First-principles data

crystal, space group, method, optical absorption per unit volume of a small spherical particle in water between 400 and 700 nm [μm²/μm³], optical absorption per unit volume of a small spherical particle in water between 700 and 1350 nm [μm²/μm³]
V-W-Ru compound V2WRu5, Pbam, DFT (r2SCAN), 5.8, 2.0